Calculated properties

[r2SCAN] hexagonal Sr3Ga4Al2 (space group P-6m2): formation energy from the elements = -0.5 eV/atom